DFT results

tetragonal LiMn$_4$C$_3$ (space group No. 123), double counting: fixed, bands: pbesol, kelvin: 600
functional: PBEsol+DMFT at 600 K with a fixed double counting
DMFT magnetic-ion character of the band-edge states (lesser of the two edge values, 0 if there is no gap or a broad band defines it): 0.00 %

tetragonal NiPd$_2$CuAu$_4$ (space group No. 123), double counting: fixed, bands: pbesol, kelvin: 600
functional: PBEsol+DMFT at 600 K with a fixed double counting
DMFT magnetic-ion character of the band-edge states (lesser of the two edge values, 0 if there is no gap or a broad band defines it): 0.00 %